DFT results

cubic silicon nitride ((001) biaxial strain, ε = +0.8%) was studied in GGA-PBEsol, where its mass per unit volume equals 3.978 g/cc, its nearest-neighbor distance averaged over all atoms equals 1.808 Å, its d$_{min}$(N–first shell) equals 1.782 Å, its distance from N to its farthest first-shell neighbor equals 1.891 Å and its out-of-plane strain normal to (001) equals -0.569 %. In experiments on unstrained Si3N4 (γ, Fd-3m), the density is 4 g/cm³.